Computed values

ordered Ga0.75Al0.25N (P3m1), -1.6% [0001] uniaxial strain / PET-MAD-S 1.6 (machine-learned potential) / energy relative to the unstrained cell 2.966 meV/atom / uniaxial stress, positive in tension -5.398 GPa
Au5Zn3 (P4/mmm), +1% biaxial strain in the (001) plane / PET-MAD-S 1.6 (machine-learned potential) / energy relative to the unstrained cell 0.526 meV/atom / mean in-plane stress, positive in tension 0.546 GPa
Pd2BiTe (P-6m2), +2.4% [1-100] uniaxial strain / MACE-MPA-0 (machine-learned potential) / energy relative to the unstrained cell 2.252 meV/atom / uniaxial stress, positive in tension 1.337 GPa
HfMn2As2 (I4/mmm), +0.5% biaxial strain in the (110) plane / PET-OMat-S (machine-learned potential) / energy relative to the unstrained cell 0.553 meV/atom / mean in-plane stress, positive in tension 1.107 GPa